According to ωB97M-V//r2SCAN+rVV10, the reaction Ga(HCOO)3* → Ga vacancy + Ga(HCOO)3(g) at a top Ga atom (originally bonded to 5 F) on GaF3 in the amorphous phase (1.39 nm² cell) (remark: not checked against measurements; one site of one small amorphous model) has a desorption energy of the etch product of 3.02 eV.

According to rev-vdW-DF2//r2SCAN+rVV10, the reaction Zr(acnac)2* + 2 F* → Zr vacancy + ZrF2(acnac)2(g) (acnac = 4-iminopent-2-en-2-olate) at a top Zr atom (originally bonded to 6 F; already out on the surface, 6.4 Å from its lattice site) on fluorine-terminated m-ZrO2(-111) with a F surface density of 18.0 nm⁻² (in a rebuilt form of the surface, 1.33 nm² cell) (remark: not checked against measurements; includes a rearrangement of the surface; the surface has many rebuilt forms, and lower ones may exist; the surface is metastable, as it has a lower form) has a desorption energy of the etch product of 3.32 eV.